First-principles data

With r2SCAN meta-GGA, we obtain for MoW3Au8 (Imm2) a formation energy per atom of 0.4 eV/atom.